AgZnInTe₃ in C222 by G₀W₀@r2SCAN => calculated Eg,dir − Eg (G0W0, no excitonic effects) 0.00 eV
AlSiCN in P3m1 by G₀W₀@r2SCAN => calculated Eg,dir − Eg (G0W0, no excitonic effects) 0.91 eV
Ba₃SrSn₂O₆ in P-3m1 by G₀W₀@r2SCAN => calculated Eg,dir − Eg (G0W0, no excitonic effects) 0.39 eV
HfZrO₄ (HZO) in P2₁/c by G₀W₀@r2SCAN => calculated Eg,dir − Eg (G0W0, no excitonic effects) 0.00 eV
Ba₂ZnSi₂O₇ in C2/c by G₀W₀@r2SCAN => calculated Eg,dir − Eg (G0W0, no excitonic effects) 0.17 eV
RbGeICl2 in Cm by G₀W₀@r2SCAN => calculated Eg,dir − Eg (G0W0, no excitonic effects) 0.00 eV
Ba₃Al₂N₄ in Pnna by G₀W₀@r2SCAN => calculated Eg,dir − Eg (G0W0, no excitonic effects) 0.09 eV
BaMgSbF in P4/nmm by G₀W₀@r2SCAN => calculated Eg,dir − Eg (G0W0, no excitonic effects) 0.00 eV